formula, space group, case, method, remark, result
diamond cubic silicon, -, "C at a substitutional site adjacent to Bi at a substitutional site, charge +1, C3v symmetry, local vibrational mode: the only one, 2-fold degenerate", DFT-r2SCAN, -, isotope shift of the harmonic wavenumber (¹³C in place of ¹²C at the defect's C) -19.8 cm-1
4H-SiC, P63mc, "P on Si's site next to interstitial H, 4H polytype, charge 0, Cs symmetry, local vibrational mode: the 3rd highest of 5", DFT-r2SCAN, -, isotope shift of the harmonic wavenumber (D in place of the defect's H) -364.2 cm-1; harmonic H/D wavenumber ratio (D in place of the defect's H) 1.357
baddeleyite-type hafnium oxide, -, "N dopant on an O site adjacent to a Ca dopant on a Hf site, charge +2, at a 3-fold site of O, C1 symmetry, local vibrational mode: the 2nd highest of 2, an asymmetric O-N-O stretch", DFT-r2SCAN, "its lab check passed, but had no case like this", isotope shift of the harmonic wavenumber (¹⁵N in place of ¹⁴N at the defect's N) -15.6 cm-1; isotope shift of the harmonic wavenumber (¹⁸O in place of ¹⁶O at an O 1.38 Å from the defect's N) -13.3 cm-1